r2SCAN+rVV10 predicts that a shorted capacitor of wurtzite Al0.67Sc0.33N (0001) on Pt(111) and under Al(111) (8 cation planes thick, ordered alloy with zigzag chains of the rarer cation, fcc Pt and fcc Al strained to fit the film, abrupt single-domain model, polarized away from the top interface) (remark: not checked against measurements; an electrode reconstructed) has a P$_{⊥}$(mid-film)/P$_{⊥}$(bulk) of 106 %.
binary-encounter-Bethe (BEB) theory on Hartree-Fock orbitals with an ωB97M-V threshold gives gaseous SnCl2(SMe2) (name: dichloro(dimethyl sulfide)tin) (remark: not checked against measurements) a Maxwellian EII rate coefficient at kT_e = 2 eV of 6.2e-16 m³/s, a Maxwellian EII rate coefficient at kT_e = 3 eV of 4.8e-15 m³/s, a Maxwellian EII rate coefficient at kT_e = 5 eV of 2.9e-14 m³/s and a Maxwellian EII rate coefficient at kT_e = 10 eV of 1.5e-13 m³/s.